compound & system & functional & remark & result \\
\hline
amorphous 1:3:2 indium-gallium-zinc oxide & O atom (bonded to 2 Ga and 2 Zn; 3.81 Å from the defect) at an O vacancy (charge 0; the missing O was bonded to 2 In, 1 Ga and 1 Zn; nearest metals In at 1.8 Å, In at 1.9 Å, Ga at 2.2 Å, Zn at 2.5 Å and Ga at 3.6 Å) & r2SCAN & such values missed their lab check; a learned potential made the glass & ¹⁷O NMR quadrupolar coupling parameter C_Q -2.81 MHz; EFG asymmetry parameter η 0.63 \\
amorphous 3:2:1 indium-gallium-zinc oxide & O atom (bonded to 3 In; 3.96 Å from the defect) at interstitial H (charge +1; as a hydroxyl; nearest metals In at 2.5 Å, In at 2.7 Å, In at 2.7 Å, In at 2.9 Å and Ga at 2.9 Å) & HSE06 on r2SCAN geometries & such values missed their lab check; a learned potential made the glass & ¹⁷O NMR quadrupolar coupling parameter C_Q 3.97 MHz \\
indium zinc oxide (amorphous, 2 In per 1 Zn) & O atom (bonded to 3 In and 1 Zn; 3.87 Å from the defect) at interstitial H (charge +1; as a hydroxyl; nearest metals In at 2.6 Å, In at 2.6 Å, Zn at 2.7 Å, Zn at 2.8 Å and Zn at 3.0 Å) & r2SCAN & such values missed their lab check; a learned potential made the glass; includes a lasting rearrangement of the glass; the sign means little, as η is near 1 & ¹⁷O NMR quadrupolar coupling parameter C_Q -3.09 MHz; EFG asymmetry parameter η 0.92 \\
amorphous In-Zn oxide (In:Zn = 1:3) & O atom (bonded to 2 In and 2 Zn; 2.84 Å from the defect) at an O vacancy holding one H (charge +1; as H on metal; the missing O was bonded to 1 In and 3 Zn; nearest metals Zn at 1.9 Å, Zn at 1.9 Å, Zn at 2.5 Å, In at 2.7 Å and In at 3.3 Å) & LAK on r2SCAN geometries & such values missed their lab check; a learned potential made the glass; the structure isn't a minimum in HSE06 & ¹⁷O NMR quadrupolar coupling parameter C_Q -1.99 MHz \\
low-density amorphous InGaZnO₄ (5.24 g/cm³) & O atom (bonded to 1 In and 2 Ga at 1.85 to 2.14 Å), pristine, quenched model 7 & r2SCAN & such values missed their lab check; a learned potential made the glass & ¹⁷O NMR quadrupolar coupling parameter C_Q 5.71 MHz; EFG asymmetry parameter η 0.36 \\
amorphous 2:1:1 indium-gallium-zinc oxide & O atom (bonded to 2 Ga and 1 Zn; 2.90 Å from the defect) at an O vacancy (charge 0; the missing O was bonded to 2 In and 2 Zn; nearest metals Zn at 1.6 Å, Zn at 1.9 Å, In at 2.1 Å, In at 2.5 Å and Ga at 3.4 Å) & LAK on r2SCAN geometries & such values missed their lab check; a learned potential made the glass & ¹⁷O NMR quadrupolar coupling parameter C_Q 3.85 MHz \\
amorphous In-Ga-Zn oxide (In:Ga:Zn = 1:1:2) & O atom (bonded to 2 In and 2 Zn; 3.25 Å from the defect) at interstitial H (charge -1; as H on metal; nearest metals Zn at 1.7 Å, In at 2.1 Å, Zn at 2.3 Å, Ga at 2.6 Å and In at 3.2 Å) & r2SCAN & such values missed their lab check; a learned potential made the glass; usually not the lowest form at this charge & ¹⁷O NMR quadrupolar coupling parameter C_Q -3.61 MHz; EFG asymmetry parameter η 0.53 \\
amorphous 3:1:1 indium-gallium-zinc oxide & O atom (bonded to 2 In and 1 Ga; 2.76 Å from the defect) at an O vacancy holding two H (charge 0; as two H on metals; the missing O was bonded to 3 In and 1 Ga; nearest metals Ga at 1.8 Å, In at 2.3 Å, In at 2.7 Å, In at 2.7 Å and In at 3.4 Å) & HSE06 on r2SCAN geometries & such values missed their lab check; a learned potential made the glass & ¹⁷O NMR quadrupolar coupling parameter C_Q 6.93 MHz \\
In₂O₃ (amorphous) & O atom (bonded to 4 In at 2.17 to 2.27 Å), pristine, quenched model 1 & r2SCAN & such values missed their lab check; a learned potential made the glass & ¹⁷O NMR quadrupolar coupling parameter C_Q 3.98 MHz; EFG asymmetry parameter η 0.18 \\
amorphous 4:2:3 indium-gallium-zinc oxide & O atom (bonded to 2 In and 2 Zn; 3.57 Å from the defect) at an O vacancy holding one H (charge -1; as H on metal; the missing O was bonded to 1 In, 1 Ga and 2 Zn; nearest metals In at 1.4 Å, In at 2.1 Å, In at 2.1 Å, Zn at 3.0 Å and Ga at 3.4 Å) & r2SCAN & such values missed their lab check; a learned potential made the glass; metals trap two of the electrons, and in HSE06 such forms are almost never as stable as charge +1 & ¹⁷O NMR quadrupolar coupling parameter C_Q -3.19 MHz; EFG asymmetry parameter η 0.66 \\
indium zinc oxide (amorphous, 1 In per 1 Zn) & O atom (bonded to 2 In and 1 Zn at 1.99 to 2.12 Å), pristine, quenched model 1 & r2SCAN with semicore states & such values missed their lab check; a learned potential made the glass; the sign means little, as η is near 1 & ¹⁷O NMR quadrupolar coupling parameter C_Q -3.43 MHz \\
amorphous 2:1:3 indium-gallium-zinc oxide & O atom (of a hydroxyl; neighbours Zn at 1.98 Å (which has 4 O), In at 2.17 Å (4 O), In at 2.21 Å (6 O); H at 1.012 Å; 1.01 Å from the defect) at interstitial H (charge -1; as a hydroxyl; nearest metals Zn at 2.4 Å, Ga at 2.5 Å, In at 2.7 Å, In at 2.7 Å and In at 2.7 Å) & HSE06 on r2SCAN geometries & such values missed their lab check; a learned potential made the glass; metals trap two of the electrons, and in HSE06 such forms are almost never as stable as charge +1; includes a lasting rearrangement of the glass & ¹⁷O NMR quadrupolar coupling parameter C_Q -3.19 MHz; EFG asymmetry parameter η 0.35 \\
amorphous In-Ga-Zn oxide (In:Ga:Zn = 1:1:4) & O atom (bonded to 1 Ga and 3 Zn; 3.04 Å from the defect) at an O vacancy (charge 0; the missing O was bonded to 1 Ga and 2 Zn; nearest metals Ga at 1.5 Å, Zn at 1.7 Å, Zn at 1.7 Å, Zn at 3.4 Å and Zn at 3.4 Å) & HSE06 on r2SCAN geometries & such values missed their lab check; a learned potential made the glass & ¹⁷O NMR quadrupolar coupling parameter C_Q 2.76 MHz \\
indium gallium oxide (amorphous, 3 In per 1 Ga) & O atom (bonded to 3 In; 2.33 Å from the defect) at interstitial H (charge +1; as a hydroxyl; nearest metals In at 2.4 Å, Ga at 2.7 Å, In at 2.7 Å, In at 2.8 Å and In at 2.9 Å) & LAK on r2SCAN geometries & such values missed their lab check; a learned potential made the glass & ¹⁷O NMR quadrupolar coupling parameter C_Q 4.17 MHz \\
gallium zinc oxide (amorphous, 2 Ga per 1 Zn) & O atom (bonded to 3 Ga; 1.75 Å from the defect) at interstitial H (charge +1; as a hydroxyl; nearest metals Ga at 2.4 Å, Zn at 2.5 Å, Zn at 2.5 Å, Ga at 2.7 Å and Ga at 2.8 Å) & r2SCAN & such values missed their lab check; a learned potential made the glass & ¹⁷O NMR quadrupolar coupling parameter C_Q 3.43 MHz; EFG asymmetry parameter η 0.79 \\
amorphous 3:1:2 indium-gallium-zinc oxide & O atom (bonded to 3 In and 1 Zn at 1.91 to 2.24 Å), pristine, quenched model 4 & HSE06 on r2SCAN geometries & such values missed their lab check; a learned potential made the glass & ¹⁷O NMR quadrupolar coupling parameter C_Q 2.50 MHz \\